{"compound": "Sn3ZrSe8", "space_group": "P-3m1", "method": "rev-vdW-DF2", "volume per atom [Å^3/atom]": 26.1}
{"compound": "C16H28N2O2Hg", "space_group": "C2", "method": "r²SCAN+rVV10", "heat of formation [eV atom⁻¹]": -0.19}
{"compound": "FeCuLuBaO5", "space_group": "P4mm", "system": "+1.5% uniaxial strain along [110], other dimensions held", "method": "MS-PBEl", "remark": "not the ground state", "density of states N(E) averaged over approximately EF ± 0.2 eV [states/eV per atom]": 0.123, "electron spin polarization in an energy window around EF [%]": 19.99, "maximum site-projected spin moment [μ_B]": 3.969}
{"compound": "RbKPb2Bi2", "space_group": "P3m1", "method": "DFT (PBEsol)", "heat of formation [eV atom⁻¹]": -0.23}
{"compound": "Ga2In4N3As3", "space_group": "P-4m2", "method": "r2SCAN meta-GGA", "bulk modulus K [GPa]": 92}
{"compound": "ordered Hf0.75Ti0.25P", "space_group": "P-6m2", "system": "P-6m2 order with 0% unlike pairs", "method": "PBEsol+DMFT", "maximum long-time d-shell magnetic moment in the paramagnetic phase [μ_B]": 0.111, "largest instantaneous d-shell moment m_inst [μ_B]": 1.601, "effective mass enhancement": 1.067}
{"compound": "Zn3Hg3Se4Te2", "space_group": "P3m1", "method": "r2SCAN meta-GGA", "density [g/cc]": 6.765, "avg. NN distance rNN [Å]": 2.547, "lattice constant a [Å]": 4.294, "unit-cell edge length c [Å]": 21.05, "Hg-site bond length averaged over the 4 nearest neighbours [Å]": 2.692}
{"compound": "ordered NbW0.5Mo0.5O4", "space_group": "Cmmm", "method": "r²SCAN+D3(BJ)", "magnetization M [μB/atom]": 0.12}
{"compound": "GaRu4Y4", "space_group": "C2/m", "method": "DFT (PBEsol)", "density of states N(E) averaged over approximately EF ± 0.2 eV [states/eV per atom]": 0.876, "shear modulus (VRH average) [GPa]": 35.60, "isotropic Young's modulus in the Voigt–Reuss–Hill (VRH) scheme [GPa]": 95.28, "Poisson's ratio (Voigt–Reuss–Hill average)": 0.338, "longitudinal sound velocity vl (polycrystalline) [km/s]": 4.429, "transverse sound velocity vt of the polycrystalline aggregate [km/s]": 2.190}
{"compound": "Ge3TeSeS4", "system": "sheet, on the lattice of Sn3TeSeS4", "method": "rSCAN", "remark": "doubtful", "VBM depth below vacuum [eV]": 6.38}
{"compound": "Pd4MgSr2Sb3", "space_group": "P-4m2", "method": "DFT-LDA", "density of states N(E) averaged over approximately EF ± 0.2 eV [states/eV per atom]": 0.415}
{"compound": "HgCu2SiO4", "space_group": "Pmn21", "method": "r2SCAN meta-GGA", "largest Cu–ligand distance in the first coordination shell [Å]": 2.195}
{"compound": "In5GaP5Sb", "space_group": "Pmm2", "method": "r2SCAN meta-GGA", "calculated bandgap [eV]": 0.45}
{"compound": "WBi6O12", "space_group": "R-3", "method": "PET-OMat-S (machine-learned potential)", "lowest optical phonon frequency at Γ (imaginary shown as negative) [1/cm]": 64.96}
{"compound": "Al12NiCo3Ta8", "space_group": "R-3m", "method": "TASK", "density of states N(E) averaged over approximately EF ± 0.4 eV [states/eV per atom]": 0.668}
{"compound": "CoFCl", "space_group": "P21/m", "system": "spins up-down-up-down", "method": "HSE06 hybrid DFT", "magnetization M [μB/atom]": 0.00}